First-principles data

the SiCN model cluster Si(NH$_2$)$_3$-NHSi(CH$_3$)$_3$ at the third transition state of its silicon–nitrogen bond cleavage by H$_3$PO$_4$ in aqueous medium (3 further explicit waters, etchant at 1 mol/L, associative path; at this point: H transfer) was studied in ωB97M-V/SMD//B3LYP-D4, where its Si(central)–N(leaving) Wiberg index equals 0.45, its q$_{IAO}$(central Si) equals 1.74 e and its IAO charge q(N) of the leaving atom equals -0.91 e.
Within ωB97M-V/SMD//B3LYP-D4, the fourth intermediate in the aqueous cleavage of the Si-N bond of Si(NHSiH3)F2-NHSiH3 (a cluster model of silicon nitride) by HF2⁻ (3 further explicit waters, etchant at 1 mol/L, associative path; at this point: adduct) is found to have a Si(central)–N(leaving) Wiberg index of 0.41, a q$_{IAO}$(central Si) of 1.92 e and an IAO charge q(N) of the leaving atom of -0.94 e.
Within ωB97M-V/SMD//B3LYP-D4, the first transition state in the aqueous cleavage of the Si-N bond of Si(NH2)(OH)2-N(SiH3)2 (a cluster model of silicon nitride) by OH⁻ (3 further explicit waters, etchant at 1 mol/L, associative path; at this point: Si-O forms and H transfer) is found to have a Si(central)–N(leaving) Wiberg index of 0.67, a q$_{IAO}$(central Si) of 1.80 e, an IAO charge q(N) of the leaving atom of -1.33 e and a Wiberg bond index of the forming Si–O bond of 0.18.
the first transition state in the aqueous cleavage of the Si-N bond of Si(NH2)2-NH in the ring Si(NH2)2NH(SiH2NH)2 (a cluster model of silicon nitride) by H3PO4 (3 further explicit waters, etchant at 1 mol/L, associative path; at this point: Si-O forms) was studied in ωB97M-V/SMD//B3LYP-D4, where its Si(central)–N(leaving) Wiberg index equals 0.78, its q$_{IAO}$(central Si) equals 1.73 e, its IAO charge q(N) of the leaving atom equals -1.20 e and its Wiberg bond index of the forming Si–O bond equals 0.15.
Within ωB97M-V/SMD//B3LYP-D4, the first transition state in the aqueous cleavage of the Si-N bond of Si(NH2)3-NHSiF3 (a cluster model of silicon nitride) by acid hydrolysis with H3O⁺ (3 further explicit waters, etchant at 1 mol/L, associative path; at this point: Si-O forms) (remark: the vibrations don't confirm a saddle) is found to have a Si(central)–N(leaving) Wiberg index of 0.76, a q$_{IAO}$(central Si) of 1.77 e, an IAO charge q(N) of the leaving atom of -1.23 e and a Wiberg bond index of the forming Si–O bond of 0.09.
Within ωB97M-V/SMD//B3LYP-D4, the first saddle point along the path for aqueous-phase Si–N cleavage by OH⁻ in a Si(NH$_2$)$_3$–N(SiH$_3$)$_2$ cluster representing silicon nitride (3 further explicit waters, etchant at 1 mol/L, associative path; at this point: Si-O forms) is found to have a Si(central)–N(leaving) Wiberg index of 0.66, a q$_{IAO}$(central Si) of 1.70 e, an IAO charge q(N) of the leaving atom of -1.32 e and a Wiberg bond index of the forming Si–O bond of 0.16.
the intermediate state in Si-N bond cleavage by H$_3$PO$_4$(aq) in SiCN modeled as the cluster Si(CH$_3$)(OH)$_2$-NHSiH$_3$ (3 further explicit waters, etchant at 1 mol/L, associative path; at this point: adduct) was studied in ωB97M-V/SMD//B3LYP-D4, where its Si(central)–N(leaving) Wiberg index equals 0.35, its q$_{IAO}$(central Si) equals 1.75 e and its IAO charge q(N) of the leaving atom equals -0.94 e.
Within ωB97M-V/SMD//B3LYP-D4, the third transition state for Si–N bond breaking in silicon nitride wet etching by aqueous H$_3$PO$_4$ (cluster model Si(NHSiH$_3$)$_2$(NH$_2$)-NHSiH$_3$) (3 further explicit waters, etchant at 1 mol/L, associative path; at this point: Si-N breaks) is found to have a Si(central)–N(leaving) Wiberg index of 0.16, a q$_{IAO}$(central Si) of 1.79 e and an IAO charge q(N) of the leaving atom of -0.99 e.